[vdW-DF-C09] Sr2SnGeF8 [P4mm], on the lattice of Ba2SnGeF8: conduction-band effective mass = 0.85 m₀
[PBE+D3(BJ)] WMoS4 [R3m], -1.2% biaxial strain in the (0001) plane: conduction-band effective mass = 0.53 m₀